Calculated properties

[ωB97X-D3(BJ)] gaseous Cr(CO)5(NCMe)⁻, doublet, in loosely held pieces, anion of: (acetonitrile)pentacarbonylchromium: d_min(Cr–C) = 1.816 Å, Cr–N interatomic distance = 6.555 Å
[PBEsol + Kubo-Greenwood] nickel monoaluminide (NiAl) (No. 221), Ru randomly substituted for Ni, 2.8 per 100 lattice sites, or 6% of the Ni sites, atoms at rest, averaged over directions: residual electrical resistivity = 15.0 μΩ-cm, ratio of residual resistivity ρ0 to defect content = 5.3 μΩ cm per % of sites
[r2SCAN on HSE06 geometries] hafnium silicate (HfSiO₄) (No. 141), Co-for-Hf substitution (Co_{Hf}), charge -2, spin 3/2, about Cs symmetry: total spin-up minus spin-down population of the Co atoms = 2.76 electrons, total spin-up minus spin-down population of the Hf atoms = 0.01 electrons, total spin-up minus spin-down population of the O atoms = 0.22 electrons, total spin-up minus spin-down population of the Si atoms = 0.01 electrons
[rev-vdW-DF2] the reaction IrCp(CO)2* → Ir(CO)2* + (Cp)* on Ir(111) precovered with 5.6 CO per nm², 1.61 nm² cell (remark: this method missed its lab check on clean surfaces' barriers): TS energy vs. gas-phase reactant = -1.98 eV, TS energy shift, covered minus clean surface, gas-referenced = 1.17 eV
[LDA] Ca/Si co-substituted AlN in the layered hexagonal phase, kept flat, with cation-site fractions of 16.7% and 16.7%, respectively, clamped to the wurtzite phase's (0001) plane at -2% biaxial strain, one quasi-random Al32Ca8Si8N48 cell (remark: not checked against measurements): unit-cell edge length a = 3.099 Å, c-axis length = 5.063 Å
[HSE06] InAl₃As₄ (No. 215), Ir-for-Al substitution (Ir_{Al}), an ordered alloy: shortest Ir–As bond length, q = +2 = 2.37 Å, magnitude of the Ir displacement from its lattice site for defect charge +2 = 0.01 Å, shortest Ir–As bond length, q = +1 = 2.40 Å, magnitude of the Ir displacement from its lattice site for defect charge +1 = 0.02 Å, shortest Ir–As bond length, q = 0 = 2.40 Å, magnitude of the Ir displacement from its lattice site for defect charge 0 = 0.11 Å
[G0W0@ωB97X-D3(BJ)//ωB97X-D3(BJ)] gaseous BMe, name: methylboron (remark: not checked against measurements): ionization energy of occupied level 4, counted from the highest, degenerate levels grouped = 23.9 eV
[RPBE//r2SCAN+rVV10] amorphous-state HfOF₂, reaction Hf(C2H5)2* + 2 F* → Hf vacancy + HfF2(C2H5)2(g) at a top Hf atom (originally bonded to 6 F), 1.39 nm² cell (remark: not checked against measurements; one site of one small amorphous model): energy required for desorption of the etch product = -0.16 eV
[HSE06-D3(BJ)//r2SCAN+rVV10] hydroxylated monoclinic HfO₂ (001) slab, 7.6 bridging OH per nm², etch step *Hf + *OH + HF(g) + NH3(g) → *Hf-F + H2O(g) + NH3(g) (HF turning OH into H2O, with NH3 as the proton's relay), 1.06 nm² cell (remark: not checked against measurements; a barrierless path may exist; a higher saddle may lie on the way; the product is barely a minimum; the saddle covers only a later part of the step; the saddle covers only part of the step): reverse reaction barrier with the products still adsorbed = 0.03 eV
[r2SCAN] oxygen vacancy (V_O) close to the interface between amorphous La₂O₃ and amorphous HfO₂, 3.2 Å into the amorphous HfO2 from interface 1, at a site bonded to 4 Hf, Fermi level at the VBM of amorphous La2O3, against O2 molecules (remark: one site in one model; not checked against measurements): ΔEf, charge state +1 = 3.61 eV, ΔEf, charge state 0 = 6.32 eV
[HSE06 on r2SCAN geometries] non-crystalline In-Ga oxide of metal composition In:Ga = 1:5, Ga atom (bonded to 5 O; 2.95 Å from the defect) at interstitial H (charge -1; as a hydroxyl; nearest metals Ga at 2.5 Å, In at 2.7 Å, Ga at 2.7 Å, Ga at 2.9 Å and Ga at 2.9 Å) (remark: such values missed their lab check; a learned potential made the glass; metals trap two of the electrons, and in HSE06 such forms are almost never as stable as charge +1): ⁷¹Ga quadrupolar coupling constant C_Q = -10.0 MHz
[r2SCAN] ordinary near-interface As–As bond in Al₂O₃/GaAs(001) (As-terminated substrate), 1.0 Å into the GaAs from interface 1, the upper As-terminated (001) face of GaAs against Al2O3, total charge 0, reaction: As-As + NH3 → As-NH2 + H-As (remark: one path at one site in one model; the products have a lower arrangement; only H's modes are counted, with one too many at the saddle; not checked against measurements): ZPE correction to the forward barrier (H) = -0.124 eV, zero-point correction to the forward migration or reaction barrier for ²H = -0.088 eV, ZPVE correction to the reverse reaction barrier with H = 0.000 eV, zero-point shift of the backward barrier, ²H = 0.000 eV, reaction ZPE change, products minus reactants, with ¹H = -0.124 eV, reaction ZPE change, products minus reactants, with D = -0.088 eV
[PBE0-D3(BJ)//ωB97X-D3(BJ)] gaseous NiF(iPr-amd)⁺, quartet, cation of: (N,N'-diisopropylacetamidinato)fluoronickel (remark: the doublet is spin-contaminated, so the true gap may differ much; a ground state's spin is unsure): electronic energy of the doublet relative to the quartet = 0.09 eV
[r2SCAN molecular dynamics] Br-passivated 2×1 Si(100) surface with each dimer atom capped by a single Br, one impact of a neutral 25 eV He atom, incident along the normal, aimed at a point 0.1 Å from the highest Si atom, on a line that passes 0.77 Å from Br 2.1 Å above the top and 0.10 Å from Si at the top, slab at 0 K, depths below the host's highest atom, negative above it (remark: one trajectory, not a mean): potential energy change at 11.2 fs = 3.50 eV, potential energy change at 13.3 fs = 4.53 eV, potential energy change at 35.7 fs = 4.33 eV, potential energy change at 57.4 fs = 4.49 eV, potential energy change at 82.3 fs = 5.41 eV, potential energy change at 103.3 fs = 4.20 eV
[r2SCAN with half a core hole] a-In–Ga–Zn–O with cation ratio In:Ga:Zn = 2:3:1, mean spectrum of 8 random O atoms, defect-free, quenched sample 6, 1 eV broadening, energy scale calibrated to ZnO's measured peak (remark: not checked against measurements; a learned potential made the glass): O K-edge absorption cross section at the 1st of 2 peaks = 1.07 Mb, O K-edge XAS peak cross-section (peak 2 of 2) = 0.93 Mb
[rev-vdW-DF2] reaction N2H4* → 2 NH2* on Ru(10-15) precovered with 1.2 chd per nm², 1.69 nm² cell, chd: 1,3-cyclohexadiene (remark: not checked against measurements): ΔrE for separately adsorbed species = -2.50 eV
[HSE06 on r2SCAN geometries] non-crystalline Ga-Zn oxide of metal composition Ga:Zn = 5:1, Ga atom (bonded to 5 O; to 4 O without the defect; 2.36 Å from the defect) at interstitial H (charge -1; as a hydroxyl; nearest metals Ga at 2.4 Å, Ga at 2.5 Å, Ga at 2.5 Å, Ga at 2.6 Å and Zn at 2.6 Å) (remark: such values missed their lab check; a learned potential made the glass; metals trap two of the electrons; includes a lasting rearrangement of the glass): ⁷¹Ga quadrupolar coupling constant C_Q = -23.1 MHz
[r2SCAN] zinc selenide (ZnSe) (No. 216), V_Se at the Se core of the 30° Shockley partial dislocation, Burgers vector 1/6⟨112⟩, line along ⟨110⟩, glide plane (111), lowest core structure found, one defect per 16.0 Å of line (remark: not checked against measurements): (+2/0) transition level above the bulk valence band maximum for the defect in bulk material = 1.04 eV
[r2SCAN+rVV10] (101)-oriented alpha-cristobalite SiO₂ with a silanol number of 4.9 OH/nm2 (all single silanols), reaction O-InMe2* + H → O-InMe* + CH4 (ligand's removal by a hydrogen atom; following O-H* + InMe3 → O-InMe2* + CH4; the grafted In is bonded to one O and one OH of the surface), 1.63 nm² cell: Δμz per cell (z outward, surface after the step minus surface before, any gaseous product removed) = -0.05 e Å
[r2SCAN ΔSCF on r2SCAN+rVV10 geometries] bare (010) surface of NiSi (space group Pnma, b < a and b < c), N atom (bonded to 2 C and Ta, and to Ni of the surface) of intact adsorbed Ta(NMe2)5, coverage 0.44 per nm² (remark: not checked against measurements; the thin slab distorts; the surface is metastable, as it has a lower form; at best metastable, as a reacted form is lower): core-level N 1s binding-energy shift (relative to N bonded to 2 C and Ta in gaseous Ta(NMe2)5, a mean over 5 such atoms, after adding the adsorbate-free surface's work function) = 0.38 eV, initial-state part of the N 1s shift (relative to N bonded to 2 C and Ta in gaseous Ta(NMe2)5, a mean over 5 such atoms, after adding the adsorbate-free surface's work function) = 2.19 eV, final-state (screening) part of the N 1s shift (relative to N bonded to 2 C and Ta in gaseous Ta(NMe2)5, a mean over 5 such atoms, after adding the adsorbate-free surface's work function) = -1.81 eV
[ωB97M-V/SMD//B3LYP-D4] fifth transition state in the aqueous cleavage of the Si-O bond of Si(OH)3-OGa(OH)2(H2O) (a cluster model of a silicate of Ga) by HF with H3O⁺, 3 further explicit waters, etchant at 1 mol/L, its parts already together, associative path; at this point: Si-O breaks: WBI(Si–O_leaving) = 0.08
[r2SCAN+rVV10//rev-vdW-DF2] reaction Al(Me-amd)I2* → AlI2* + Me-amd* on Al/Cu-terminated η2-CuAl(001) (axes b < c < a), Me-amd: N,N'-dimethylacetamidinate (remark: the same calculation in rev-vdW-DF2 missed its lab check): activation energy (Ea) relative to the adsorbed reactant state = 0.54 eV, TS energy vs. gas-phase reactant = -2.21 eV
[RPBE//rev-vdW-DF2] reaction of MoF₆ gas with 3 SiH₄ gas to form solid molybdenum, 3 SiF₂(g) and 6 H₂(g) (remark: this method missed its lab check, putting depositions too far uphill): reaction energy from total electronic energies = -1.52 eV, reaction free energy at 200 °C with each gas at 1 bar = -5.06 eV, reaction free energy at 300 °C with each gas at 1 bar = -5.74 eV, reaction free energy at 400 °C with each gas at 1 bar = -6.41 eV
[ωB97M-V/SMD//B3LYP-D4] the aqueous cleavage of the Si-O bond of SiF3-OSi(OH)3 (a cluster model of SiO2) by F⁻, 4 further explicit waters, etchant at 1 mol/L, associative path (remark: this method missed its lab check; the change with temperature is unreliable): Gibbs energy of activation at 80 °C taken as the largest increase from the reactants or any preceding minimum = 42.1 kJ/mol, log10 of the per-bond transition state theory rate in s⁻¹ at 80 °C in 1 M etchant = 6.6
[r2SCAN] a-In–Ga–Zn–O with cation ratio In:Ga:Zn = 1:2:1, Zn atom (bonded to 4 O; to 5 O without the defect; 2.42 Å from the defect) at an O vacancy (charge +2; the missing O was bonded to 1 In, 2 Ga and 1 Zn; nearest metals In at 2.2 Å, Ga at 2.3 Å, Ga at 2.3 Å, Zn at 2.4 Å and Ga at 3.2 Å) (remark: such values missed their lab check; a learned potential made the glass; includes a lasting rearrangement of the glass): ⁶⁷Zn quadrupole coupling constant (C_Q) = -23.2 MHz, ηQ = 0.47
[r2SCAN+rVV10] hydrogen-passivated germanium (001) surface with 2×1 periodicity, reaction Si2H6(g) + H* → Si2H5* + H2(g) (exchange with a surface group; the molecule's Si atom gives one of its own H atoms to the leaving group, and takes the surface's) at a surface Ge atom, 2.56 nm² cell: lower bound on the magnitude of the imaginary frequency at the transition state = 892 cm⁻¹
[HSE06] interstitial O in amorphous In-Ga-Zn oxide (In:Ga:Zn = 1:1:2), at a site where it rests at charge 0 as a peroxide ion, with O bonded to Zn at 1.97 Å, In at 2.17 Å, and O bonded to Zn at 2.06 Å, Zn at 2.06 Å, Zn at 2.41 Å (remark: a learned potential made the glass; not checked against measurements, and a related check on crystals missed; the RPA puts such levels lower in energy; one site in one model): transition level ε(0/−2) measured down from the CBM = 0.81 eV
[r2SCAN+rVV10] one Br atom on free-standing graphene with a single C vacancy whose 3 rim atoms are replaced by N, where it lands (remark: within the noise): harmonic wavenumber ν̃ of the 2nd highest guest mode (rigid membrane) = 77 cm⁻¹, 3rd largest harmonic wavenumber from the guest-only partial Hessian (sheet fixed) = 72 cm⁻¹
[r2SCAN+rVV10] Pca2₁ HfO₂ with 6.25% Sc on cation sites, compensated by vacancies on 1.56% of O sites, (111) film at +2% biaxial strain, one quasi-random Hf30Sc2O63 cell, uniform polarization reversal with the polar and spacer layers swapping roles: mean anion–cation relative displacement = 0.493 Å, effective charge of an anion over its travel = -1.93 e
[transition-state theory with Eckart tunneling on r2SCAN-D4//ωB97X-D3(BJ)] NiCl₂(g) + CH₃C(O)OH(g) → Ni(CH₃C(O)O)Cl(g) + HCl(g) (remark: the same calculation in ωB97M-V missed its lab check on rates; overstated, as the saddle lies below the reactants): log10 of the high-pressure-limit rate constant (cm³ molecule⁻¹ s⁻¹) at 100 °C = -9.6, log10 of the high-pressure-limit rate constant (cm³ molecule⁻¹ s⁻¹) at 200 °C = -9.7, log10 of the high-pressure-limit rate constant (cm³ molecule⁻¹ s⁻¹) at 300 °C = -9.9, log10 of the high-pressure-limit rate constant (cm³ molecule⁻¹ s⁻¹) at 400 °C = -10.2
[r2SCAN] HZO (HfZrO₄) (No. 7), La-for-Zr substitution (La_{Zr}), net spin 1 μB at charge 0 and 0 μB at charge -1 (remark: the same atoms are lower as another defect; such barriers missed their lab check, and real ones can be far lower): classical electron-capture energy barrier from the crossing of the configuration-coordinate curves, initial charge 0 = 1.34 eV
[r2SCAN+rVV10] TaN(100) (cubic, clean, distorted), surface Ta atom (bonded to 5 N, and to 2 C of the adsorbate; 0.6 Å below the adsorbate-free surface's top heavy atom) beside intact adsorbed thiophene, coverage 0.65 per nm² (remark: the thin slab distorts; the surface is metastable, as it has a lower form): shortest Ta-N bond distance = 2.19 Å, longest Ta-N bond distance = 2.32 Å, minimum Ta–C bond distance to the adsorbed species = 2.71 Å, largest Ta(surface)–C(adsorbate) bond distance = 2.72 Å